MACE-MPA-0 (machine-learned potential) predicts that trigonal W2MoO9 (P-3m1) (+3.6% biaxial strain in the (0001) plane) has an energy relative to the unstrained cell of 29.26 meV/atom and a mean in-plane stress, positive in tension of 8.863 GPa.
rev-vdW-DF2 predicts that rhombohedral Ge2Sb4Se3Te5 (R3m) (+2.25% biaxial strain in the (0001) plane) has an energy relative to the unstrained cell of 6.558 meV/atom and a mean in-plane stress, positive in tension of 1.586 GPa.
PET-OMat-S (machine-learned potential) gives rhombohedral Sn4GeSi3 (R3m) (-1% biaxial strain in the (0001) plane) an energy relative to the unstrained cell of 1.149 meV/atom and a mean in-plane stress, positive in tension of -0.638 GPa.
PET-MAD-S 1.6 (machine-learned potential) gives a nanosheet of In3Al2GaSe4Te2 (+0.75% uniaxial strain along a shortest lattice vector) an energy relative to the unstrained cell of 0.369 meV/atom and a uniaxial stress, positive in tension of 0.430 N/m.